We ran r²SCAN on an O atom (bonded to 2 In, 1 Ga and 1 Zn; 3.37 Å from the defect) at an O vacancy holding one H (charge +1; as H on metal; the missing O was bonded to 2 In and 1 Ga; nearest metals Ga at 1.9 Å, In at 2.4 Å, In at 2.9 Å, Zn at 3.3 Å and Zn at 4.0 Å) in low-density amorphous structure of InGaZnO4 at 4.75 grams per cubic centimetre (remark: such values missed their lab check; a learned potential made the glass; the sign means little, as η is near 1) and found that its nuclear quadrupole coupling constant C_Q of ¹⁷O is 0.79 MHz and its asymmetry parameter of the nuclear quadrupole interaction is 0.90.